{"formula": "indium oxide bromide (InOBr)", "sg": "#59", "case": "n-type carriers", "xc": "r2SCAN+SOC", "S at carrier concentration 1e+18 cm⁻³ and T = 300 K [uV/K]": -334, "S at carrier concentration 1e+19 cm⁻³ and T = 300 K [uV/K]": -152, "S at carrier concentration 1e+20 cm⁻³ and T = 300 K [uV/K]": -42}
{"formula": "perovskite yttrium orthoscandate", "xc": "r2SCAN", "rate of change of the top mode's frequency with pressure [cm-1/GPa]": 4.9, "−∂ln ν/∂ln V for the topmost phonon mode": 1.29, "smallest Gruneisen parameter of phonon modes at 50 cm-1 and above": 0.0, "bulk modulus B [GPa]": 176}